Computed values

Calculations on Sb substituting for Se (6-fold site) in BaMnZnSe3 (Cmcm) (1 in 18) with r2SCAN (remark: not the ground state) yield a unit cell dimension a of 4.111 angstrom, a unit-cell edge length b of 14.15 angstrom, a c-axis lattice parameter of 10.46 angstrom, a mean nearest-neighbor distance dNN of the dopant site of 2.576 angstrom and a lattice volume change on a per-atom basis of 0.919 %.

Calculations on Ga7P2As5 (I-4m2) with r2SCAN yield a unit cell dimension a of 3.963 angstrom and a c-axis lattice parameter of 39.22 angstrom.